First-principles data

Formula	Symmetry	System	Functional	Remark	Result	measured
orthorhombic Ti2MoC3	Pnma, no. 62	(001) slab, 9.1 Å slab	PET-OMat-S (machine-learned potential)	-	surface energy γ 3.06 J m⁻²	-
triclinic Li4MoO5	P-1, no. 2	H dopant on an O site (site 2 of 5), 1/20 substitution	HSE06 hybrid DFT	doubtful	computed largest energy gap near the Fermi level 2.093 eV	-
cubic ZrPtZnIn	F-43m, no. 216	-	GAM	doubtful: it includes the strain energy of another functional's geometry	E_form -0.46 eV per atom	-
cubic Ta6SnAu	Pm-3, no. 200	-	r²SCAN+SOC	-	computed band gap 0.00 eV	-
monoclinic BaSbAs2	C2/m, no. 12	-	LAK	-	electronic DOS in a window of about ±0.4 eV centered on the Fermi energy 0.058 states/eV per atom	-
rhombohedral RbAu3Si	R3m, no. 160	(11-20) slab, 10.2 Å slab	r2SCAN meta-GGA	-	surface energy γ 0.54 J m⁻²	-
tetragonal ScFe4P2	P4_2/mnm, no. 136	(100) slab, 10.2 Å slab	DFT-LDA	-	electronic DOS in a window of about ±0.2 eV centered on the Fermi energy 1.034 states/eV per atom; spin polarisation in the vicinity of the Fermi level -16.42 %; largest local magnetic moment (spin contribution) 2.048 Bohr magnetons	-
monoclinic Ti2NbPd8	C2/m, no. 12	-	MACE-MPA-0 (machine-learned potential)	-	E_form -0.52 eV per atom	-
BaLa2Se3	P-3m1	-	r²SCAN-L	-	electronic DOS in a window of about ±0.2 eV centered on the Fermi energy 0.476 states/eV per atom	-
trigonal ordered KPbAs0.5Sb0.5	P3m1, no. 156	-	HISS	-	computed band gap 0.64 eV	-
orthorhombic Ir2CoNiRh2Al8	Imm2, no. 44	-	optB88-vdW	doubtful: it includes the strain energy of another functional's geometry	energy relative to the composition-weighted average of IrCoRhAl4 and IrNiRhAl4 in their Amm2 forms 0.864 meV atom⁻¹	-
pyrite-type PdN2	Pa-3	Lu substituting for Pd, 1 in 8	HSE06 hybrid DFT	doubtful: it includes the strain energy of another functional's geometry	ΔE_sub -2.94 eV	-
tetragonal ordered Cd0.6Zn0.4Se0.2Te0.8	I-4m2, no. 119	(100) slab, 6.6 Å slab	BEEF-vdW	-	EA 4.24 eV	-
rhombohedral ordered Ga0.4Al0.6P	R3m, no. 160	(11-20) slab, 3.9 Å slab	HSEsol	-	VBM depth below vacuum 6.38 eV	-
WMo2Ge3Si3	Cm	-	HSE12s	-	electronic DOS in a window of about ±0.4 eV centered on the Fermi energy 0.079 states/eV per atom	-
CoPdNi2	P-6m2	Fe substituting for Pd, 1 in 9	r2SCAN meta-GGA	-	electronic DOS in a window of about ±0.4 eV centered on the Fermi energy 1.004 states/eV per atom; spin polarisation in the vicinity of the Fermi level -69.40 %; largest local magnetic moment (spin contribution) 3.363 Bohr magnetons	-
orthorhombic Ti2NbSi6	C222, no. 21	-	HSE06 hybrid DFT	doubtful: it includes the strain energy of another functional's geometry	E_form -0.60 eV per atom	-
2H-MoTe2	P6_3/mmc, no. 194	-	HSE06 hybrid DFT	-	computed largest energy gap near the Fermi level 1.196 eV; computed energy gap between occupied and unoccupied states 1.196 eV	band gap 1.0 eV (single crystal, resistivity versus temperature)
rhombohedral Ta3WC3	R3m, no. 160	-	DFT (PBEsol)	without LO-TO splitting	maximum zone-center phonon frequency (no LO-TO splitting) 704 1/cm	-
tetragonal Cs2VF4	I4/mmm, no. 139	(001) slab, 7.3 Å slab	r²SCAN+D3(BJ)-ATM	not the ground state	VBM depth below vacuum 0.87 eV	-
CaMgAu2	P4/mmm	(110) surface, 12.1 Å film	HISS+SOC	-	workfunction 3.37 eV	-
trigonal TlCdInBr6	P312, no. 149	(11-20) slab, 7.0 Å slab	HSE06 hybrid DFT	-	computed band gap 4.04 eV	-
wolframite-type NiMoO4	P2/c	Zr substituting for Ni, 1 in 4	GAM	not the ground state	cell spin magnetic moment 3.999 Bohr magnetons; largest local magnetic moment (spin contribution) 1.337 Bohr magnetons	-
trigonal Pt3S2Se2Te2	P3m1, no. 156	As dopant on a S site (site 2 of 2), 1/8 substitution	DFT-LDA	-	electronic DOS in a window of about ±0.4 eV centered on the Fermi energy 0.313 states/eV per atom	-